DFT results

| Crystal | Space group | Functional | Result |
|---|---|---|---|
| HfTiSi | P-62m | r²SCAN | electrons per atom (filled shells, Hf 5d) 3.2; band centre from the Fermi level (filled shells, Hf 5d) -1.79 eV; electrons per atom (filled shells, Ti 3d) 2.9; band centre from the Fermi level (filled shells, Ti 3d) -1.39 eV; electrons per atom (filled shells, Si 3p) 3.1; band centre from the Fermi level (filled shells, Si 3p) -2.88 eV |
| SrAcNpN4 | I4mm | r²SCAN | electrons per atom (filled shells, Np 5f) 3.8; band centre from the valence band top (filled shells, Np 5f) -1.92 eV; electrons per atom (filled shells, N 2p) 3.8; band centre from the valence band top (filled shells, N 2p) -2.17 eV |
| Mo2Ni9Zn | P4/mmm | r²SCAN | electrons per atom (filled shells, Mo 4d) 5.4; band centre from the Fermi level (filled shells, Mo 4d) -3.69 eV; electrons per atom (filled shells, Ni 3d) 8.8; band centre from the Fermi level (filled shells, Ni 3d) -2.39 eV; electrons per atom (filled shells, Zn 3d) 10; band centre from the Fermi level (filled shells, Zn 3d) -7.49 eV |
| CaAcOsO6 | P312 | r²SCAN | electrons per atom (filled shells, Ac 6d) 1.0; band centre from the Fermi level (filled shells, Ac 6d) -3.99 eV; electrons per atom (filled shells, Ac 5f) 0.4; band centre from the Fermi level (filled shells, Ac 5f) -3.45 eV; electrons per atom (filled shells, Os 5d) 4.8; band centre from the Fermi level (filled shells, Os 5d) -6.42 eV |
| Ta4Mo | I4/m | r²SCAN | electrons per atom (filled shells, Ta 5d) 4.0; band centre from the Fermi level (filled shells, Ta 5d) -1.92 eV; electrons per atom (filled shells, Mo 4d) 5.4; band centre from the Fermi level (filled shells, Mo 4d) -2.03 eV |
| PtSn4 | Ccce | r²SCAN | electrons per atom (filled shells, Pt 5d) 9.0; band centre from the Fermi level (filled shells, Pt 5d) -4.02 eV; electrons per atom (filled shells, Sn 5s) 1.6; band centre from the Fermi level (filled shells, Sn 5s) -7.05 eV; electrons per atom (filled shells, Sn 5p) 2.4; band centre from the Fermi level (filled shells, Sn 5p) -3.57 eV |
| LaMoO4 | Cmcm | r²SCAN+U | electrons per atom (filled shells, La 5d) 1.1; band centre from the valence band top (filled shells, La 5d) -4.44 eV; electrons per atom (filled shells, La 4f) 0.2; band centre from the valence band top (filled shells, La 4f) -3.14 eV; electrons per atom (filled shells, Mo 4d) 3.5; band centre from the valence band top (filled shells, Mo 4d) -5.03 eV |
| YScPdZn | P4mm | r²SCAN | electrons per atom (filled shells, Y 4d) 2.3; band centre from the Fermi level (filled shells, Y 4d) -1.96 eV; electrons per atom (filled shells, Sc 3d) 1.9; band centre from the Fermi level (filled shells, Sc 3d) -1.90 eV; electrons per atom (filled shells, Pd 4d) 9.3; band centre from the Fermi level (filled shells, Pd 4d) -3.45 eV |
| La6ZnIn5 | Cmmm | r²SCAN | electrons per atom (filled shells, La 5d) 2.2; band centre from the Fermi level (filled shells, La 5d) -1.65 eV; electrons per atom (filled shells, La 4f) 0.1; band centre from the Fermi level (filled shells, La 4f) -0.92 eV; electrons per atom (filled shells, Zn 3d) 10; band centre from the Fermi level (filled shells, Zn 3d) -7.10 eV |
| Ag4In3Sn | Pmm2 | r²SCAN | electrons per atom (filled shells, Ag 4d) 9.8; band centre from the Fermi level (filled shells, Ag 4d) -5.30 eV; electrons per atom (filled shells, In 5s) 1.4; band centre from the Fermi level (filled shells, In 5s) -5.11 eV; electrons per atom (filled shells, In 5p) 2.1; band centre from the Fermi level (filled shells, In 5p) -3.35 eV |
| NbCoNiB2 | I-4m2 | r²SCAN | electrons per atom (filled shells, Nb 4d) 4.1; band centre from the Fermi level (filled shells, Nb 4d) -3.49 eV; electrons per atom (filled shells, Co 3d) 7.8; band centre from the Fermi level (filled shells, Co 3d) -2.29 eV; electrons per atom (filled shells, Ni 3d) 8.7; band centre from the Fermi level (filled shells, Ni 3d) -3.02 eV |
| RhSe2 | Pnnm | r²SCAN | electrons per atom (filled shells, Rh 4d) 8.0; band centre from the Fermi level (filled shells, Rh 4d) -3.34 eV; electrons per atom (filled shells, Se 4p) 4.2; band centre from the Fermi level (filled shells, Se 4p) -4.73 eV |
| Mg2Rh5GaP2 | P4/mbm | r²SCAN | electrons per atom (filled shells, P 3p) 3.5; band centre from the Fermi level (filled shells, P 3p) -6.18 eV |
| Mn3TiO8 | R-3m | r²SCAN+U+rVV10 | electrons per atom (filled shells, Mn 3d) 4.8; band centre from the valence band top (filled shells, Mn 3d) -3.76 eV; electrons per atom (filled shells, Ti 3d) 1.8; band centre from the valence band top (filled shells, Ti 3d) -3.39 eV; electrons per atom (filled shells, O 2p) 4.8; band centre from the valence band top (filled shells, O 2p) -2.67 eV |
| Ni2TiSn | P63/mmc | r²SCAN | electrons per atom (filled shells, Ni 3d) 8.9; band centre from the Fermi level (filled shells, Ni 3d) -2.22 eV; electrons per atom (filled shells, Ti 3d) 2.9; band centre from the Fermi level (filled shells, Ti 3d) -2.05 eV; electrons per atom (filled shells, Sn 5s) 1.4; band centre from the Fermi level (filled shells, Sn 5s) -8.62 eV |
| Mg3TeSe2 | Cc | r²SCAN+rVV10 | electrons per atom (filled shells, Te 5s) 1.9; band centre from the valence band top (filled shells, Te 5s) -9.68 eV; electrons per atom (filled shells, Te 5p) 5.4; band centre from the valence band top (filled shells, Te 5p) -1.11 eV; electrons per atom (filled shells, Se 4p) 5.4; band centre from the valence band top (filled shells, Se 4p) -1.83 eV |